amorphous In-Ga-Zn oxide (In:Ga:Zn = 2:1:2), O atom (bonded to 1 In and 2 Zn; to 1 In and 3 Zn without the defect; 2.51 Å from the defect) at an O vacancy holding one H (charge +1; as H on metal; the missing O was bonded to 3 In and 1 Zn; nearest metals Zn at 1.8 Å, In at 2.2 Å, In at 2.4 Å, In at 2.6 Å and In at 3.2 Å)
functional: r2SCAN
remark: such values missed their lab check; a learned potential made the glass
NQCC C_Q for ¹⁷O: -2.74 MHz
electric field gradient asymmetry parameter: 0.57

the third transition state in the aqueous cleavage of the Ti-N bond of Ti(OH)3-NH2 (a cluster model of the oxidised surface of a nitride of Ti) by H2O2 (keeping its O-O bond), 3 further explicit waters, etchant at 1 mol/L, a path on which the metal first binds the new group; at this point: Ti-O forms and H transfer
functional: B3LYP-D4/C-PCM
Ti–N distance to the leaving group: 2.236 angstrom
magnitude of the unstable-mode frequency: 572 1/cm
Ti···O distance for the bond being formed: 2.002 angstrom
angle between the forming bond and the leaving-group bond: 123 degrees

gas-phase reaction SiBr4 + H2O → SiBr3(OH) + HBr
functional: transition-state theory on ωB97M(2)//PBE0-D3(BJ)
remark: not checked against measurements; the barrier from the reactants' complex may be much higher
log10 of the pseudo-first-order rate coefficient (s⁻¹) at 200 °C under 100 Pa of the co-reactant: -6.5
log10 of the pseudo-first-order rate coefficient (s⁻¹) at 300 °C under 100 Pa of the co-reactant: -4.8
log10 of the pseudo-first-order rate coefficient (s⁻¹) at 400 °C under 100 Pa of the co-reactant: -3.6

KTaO3 (perovskite), epitaxial (001) film at -1% misfit strain, P4mm symmetry, apc ≤ bpc, single-domain state at 0 K, strain held fixed
functional: PBEsol
remark: the same calculation in r2SCAN+rVV10 missed its lab check; functionals disagree on how polar it is; seems to include a switch that may be irreversible; the cell is polar, so this may be a frozen ferroelectric's response; the soft mode is very sensitive to the pseudopotentials
relative permittivity normal to the film between −1 and +1 MV/cm: 233
out-of-plane polarization change ΔP⊥ under a field of 1 MV/cm applied in the stiffer sense: 5.26 μC cm⁻²
out-of-plane energy storage density at 1 MV/cm (stiffer polarity): 2.31 J/cm³

amorphous InGaZnO4 of low density (5.53 g/cm³), In atom (bonded to 4 O; to 5 O without the defect; 2.49 Å from the defect) at an O vacancy (charge 0; the missing O was bonded to 4 In; nearest metals In at 2.0 Å, In at 2.1 Å, In at 2.5 Å, In at 2.5 Å and Ga at 3.5 Å)
functional: HSE06 on r2SCAN geometries
remark: such values missed their lab check, which had only other elements; a learned potential made the glass
C_Q(¹¹⁵In): 299 MHz

free-standing single layer of 1T-HfSe2 with one adsorbed gold atom
functional: HSE06
remark: not checked against measurements
binding energy of the free neutral atom to the sheet (positive if bound): 0.86 eV

first intermediate in the aqueous cleavage of the Si-O bond of Si(OSiH3)(OH)2-OSiH3 (a cluster model of SiO2) by H2O2 (keeping its O-O bond), 3 further explicit waters, etchant at 1 mol/L, associative path; at this point: adduct
functional: B3LYP-D4/C-PCM
Si–O distance to the leaving group: 1.719 angstrom

gas-phase dissociative electron attachment e⁻ + Ru(C2Me2)(CO)3 → Ru(CO)3⁻ + MeC≡CMe, C2Me2: 2-butyne
functional: ωB97M-V//ωB97X-D3(BJ)
remark: not checked against measurements
thermochemical onset at 0 K: 0.25 eV

dissociative (e,2e) reaction of gas-phase LaBr2(NH2) leading to neutral LaBr(NH2) and the Br⁺ ion
functional: ωB97M-V//ωB97X-D3(BJ)
remark: not checked against measurements
thermochemical onset at 0 K: 16.49 eV

octafluorocyclobutane adsorbed on Si(100)-(2×1), with one OH and one H on each dimer, and every OH on the same side of the row, adsorbed as the whole molecule, 0.85 per square nanometre
functional: RPBE-D3//r2SCAN+rVV10
remark: not checked against measurements
ΔE_ads (negative means binding): -0.18 eV

gallium-doped Hf0.5Zr0.5O2, monoclinic P21/c polymorph, 6.25% cation-site substitution, 1.56% of O sites vacant as compensation, Hf15Zr15Ga2O63 SQS supercell, one configuration, matched to the polar phase's (111) plane at +3% biaxial strain, own lowest-energy orientation
functional: r2SCAN+rVV10
mass density ρ: 7.971 g/cm3
effective IR-active phonon frequency: 318 1/cm

3C-SiC (F-43m) with Al on 3.12% of the C sites (1.5×10²¹ cm⁻³), periodic array of neutral dopants, at the undoped r2SCAN lattice, no spin-orbit coupling
functional: r2SCAN
remark: not checked against measurements
change in energy on doping of the lowest minority-spin level arising from the splitting of the conduction band edge: -0.075 eV
spectral weight of the lowest level of the split conduction band edge (minority spin): 29 %
shift of the second-lowest minority-spin CBM-derived level upon doping: 0.100 eV
spectral weight of the second-lowest CBM-derived level (minority spin): 66 %